{"compound": "BInPSb", "space_group": "R3m", "method": "PBE+D3(BJ)", "hole effective mass mh* harmonically averaged over directions [mₑ]": 0.157, "modulus of rigidity (Hill average) [GPa]": 46.09, "Young's modulus (Voigt–Reuss–Hill average) [GPa]": 114.8, "C11 [GPa]": 138.8, "C12 [GPa]": 38.46}
{"compound": "PtS2Se2V", "system": "two-dimensional structure, at the lattice parameters of SnPtS2Se2", "method": "DFT-PBE", "calculated bandgap energy [eV]": 0.00}